Calculated properties

Q: What does DFT-PBEsol give for MgO5Se2 [C2/c, no. 15] (uniaxial strain ∥ [001]: -1.2%)?
A: The energy difference ΔE with respect to the unstrained lattice is 0.386 meV per atom and the uniaxial stress σ (positive in tension) is -0.537 GPa.

Task: estimate the DFT-PBEsol result for In3P2As [Pmm2] (+2% biaxial strain in the (001) plane, other dimensions held).
Answer: energy difference ΔE with respect to the unstrained lattice 8.529 meV per atom and mean in-plane stress (negative in compression) 2.445 GPa

Q: What does MACE-MPA-0+D3(BJ) (machine-learned potential) give for B6Ca [Pm-3m, no. 221] (uniaxial strain ∥ [001]: -0.75%)?
A: The energy difference ΔE with respect to the unstrained lattice is 0.606 meV per atom and the uniaxial stress σ (positive in tension) is -2.627 GPa.

Q: What does PET-OMat-S (machine-learned potential) give for In2TeS [Ima2] (+2.25% shear strain between [100] and [010])?
A: The energy difference ΔE with respect to the unstrained lattice is -0.302 meV per atom and the τ is 0.185 GPa.

Q: What does GFN1-xTB (tight binding) give for HfN6Ti2V3 [C2/m, no. 12] (+2% uniaxial deformation along [001], cell otherwise fixed) (remark: doubtful: it relaxed to a cell whose proportions differ from the given one's by over 8%)?
A: The energy difference ΔE with respect to the unstrained lattice is 3.855 meV per atom and the uniaxial stress σ (positive in tension) is 6.259 GPa.

Q: What does EAM (force field) give for Au3Pd [I4/mmm, no. 139] (uniaxial strain ∥ [001]: -1.5%)?
A: The energy difference ΔE with respect to the unstrained lattice is 0.576 meV per atom and the uniaxial stress σ (positive in tension) is -0.733 GPa.

Q: What does DFT-r2SCAN give for Pb2SSe [R-3m] (+1.5% biaxial strain in the (0001) plane)?
A: The energy difference ΔE with respect to the unstrained lattice is 2.941 meV per atom and the mean in-plane stress (negative in compression) is 1.148 GPa.

Q: What does DFT-PBEsol give for Cs2F2GaH4Li [C2/m, no. 12] (uniaxial strain ∥ [001]: +1%)?
A: The energy difference ΔE with respect to the unstrained lattice is 0.272 meV per atom and the uniaxial stress σ (positive in tension) is 0.559 GPa.

Task: estimate the rev-vdW-DF2 result for HfSiC2 [R3m] (-1% biaxial strain in the (0001) plane).
Answer: energy difference ΔE with respect to the unstrained lattice 2.765 meV per atom and mean in-plane stress (negative in compression) -3.412 GPa

Q: What does PBE+D3(BJ) give for AlBNP [P-6m2, no. 187] (uniaxial strain ∥ [11-20]: -4.5%)?
A: The energy difference ΔE with respect to the unstrained lattice is 36.39 meV per atom and the uniaxial stress σ (positive in tension) is -18.67 GPa.

Task: estimate the PET-OMAD-S (machine-learned potential) result for AlZn [R-3m, no. 166] (+3% biaxial (0001) strain at constant perpendicular cell length).
Answer: energy difference ΔE with respect to the unstrained lattice 12.14 meV per atom and mean in-plane stress (negative in compression) 3.760 GPa

Q: What does PET-OMat-S (machine-learned potential) give for Ag3AsCa3P2 [P-6, no. 174] (uniaxial strain ∥ [1-100]: -3%)?
A: The energy difference ΔE with respect to the unstrained lattice is 5.602 meV per atom and the uniaxial stress σ (positive in tension) is -2.956 GPa.